Simulation summary

## Cu4ZnAl3 in Pmma
r2SCAN results
density of states within about 0.4 eV of the Fermi energy: 0.189 states/eV per atom

## Ta2RhC in R-3m, #166, neutral missing C atom, 28-atom host supercell
r2SCAN results
density of states within about 0.4 eV of the Fermi energy: 0.600 states/eV per atom

## cubic perovskite strontium ferrate(IV), substitutional Mo impurity at the Sr site, sublattice concentration 1/7
PBEsol results
density of states within about 0.4 eV of the Fermi energy: 0.374 states/eV per atom
degree of spin polarisation around E_F: -44.72 %
total spin moment m_s of the cell: 21.14 μB
largest local spin magnetic moment μ_spin: 2.676 μB

## Y5CS5 in P-1, #2, neutral missing Y atom (site 3 of 3), 33-atom host supercell
r2SCAN results
density of states within about 0.4 eV of the Fermi energy: 0.024 states/eV per atom

## Au5AgSb in P4/mmm, #123, substitutional Si impurity at the Sb site, sublattice concentration 1/4
MS-B86bl results
remark: doubtful
density of states within about 0.4 eV of the Fermi energy: 0.337 states/eV per atom

## CaZn2Si2 in I4/mmm
BEEF-vdW results
density of states within about 0.4 eV of the Fermi energy: 0.226 states/eV per atom

## La2PTe in R-3m, Se substituting for Te, 1 in 7
HSE06 results
density of states within about 0.4 eV of the Fermi energy: 0.341 states/eV per atom

## SnSi7 in P2_1/m, #11, substitutional In impurity at the Sn site, sublattice concentration 1/8
mBEEF results
density of states within about 0.4 eV of the Fermi energy: 0.134 states/eV per atom

## Ta3Nb2TiC6 in P-1, neutral C vacancy (next to 2 Nb, 3 Ta and 1 Ti), 24-atom cell
OFR2 results
density of states within about 0.4 eV of the Fermi energy: 0.333 states/eV per atom

## TiHfCN in Pmm2, #25
HSE06 results
density of states within about 0.4 eV of the Fermi energy: 0.219 states/eV per atom

## MgHfZr6 in P4/mmm, #123, neutral Zr-on-Hf antisite defect, 32-atom host supercell
HSE06 results
density of states within about 0.4 eV of the Fermi energy: 0.949 states/eV per atom

## AgZn4In in F-43m, #216, neutral In-on-Zn antisite defect, 24-atom host supercell
PBEsol results
remark: doubtful
density of states within about 0.4 eV of the Fermi energy: 0.339 states/eV per atom

## SrIr2Zn in R-3m, #166, neutral Sr self-interstitial, 32-atom host supercell
r2SCAN+SOC results
density of states within about 0.4 eV of the Fermi energy: 0.658 states/eV per atom

## Ti4AuZn in P4/mmm, #123, substitutional Nb impurity at the Ti site (next to 8 Ti and 4 Zn), sublattice concentration 1/16
N12 results
density of states within about 0.4 eV of the Fermi energy: 0.899 states/eV per atom

## MgIn5O8 in F-43m, #216
r2SCAN results
density of states within about 0.4 eV of the Fermi energy: 0.077 states/eV per atom

## Mg5Zn2In in Fmmm, neutral Zn-on-In antisite, 32-atom cell
HSE06 results
density of states within about 0.4 eV of the Fermi energy: 0.331 states/eV per atom

## PdCuSn in I4/mmm, #139
MS-PBEl results
density of states within about 0.4 eV of the Fermi energy: 0.369 states/eV per atom

## Y4RuIr in C2/c, #15
HSE06 results
density of states within about 0.4 eV of the Fermi energy: 0.627 states/eV per atom

## Ru2Cl5I in Amm2, #38, neutral Xe interstitial, 32-atom host supercell
HSE06 results
remark: doubtful: the result may owe much to the strain of another method's geometry
density of states within about 0.4 eV of the Fermi energy: 0.209 states/eV per atom

## Nb2WSi2 in P4/mbm, #127
HSE06 results
density of states within about 0.4 eV of the Fermi energy: 0.444 states/eV per atom

## LaScC in Pmmn, #59, neutral missing C atom, 36-atom host supercell
HSE06 results
remark: doubtful: the average over energy may be far from the value at the Fermi level itself, and can even change the other way
density of states within about 0.4 eV of the Fermi energy: 0.607 states/eV per atom

## Rb2Sc2Bi2Se in I4/mmm, #139, neutral Sc-on-Bi antisite defect, 35-atom host supercell
PBEsol results
remark: doubtful: the average over energy may be far from the value at the Fermi level itself, and can even change the other way
density of states within about 0.4 eV of the Fermi energy: 0.413 states/eV per atom

## La2Ir4CuSi3 in P-4m2, #115, neutral missing Si atom (4-fold site), 30-atom host supercell
HSE06 results
density of states within about 0.4 eV of the Fermi energy: 0.325 states/eV per atom

## HfCoGe in P-62c, #190
r2SCAN results
density of states within about 0.4 eV of the Fermi energy: 0.419 states/eV per atom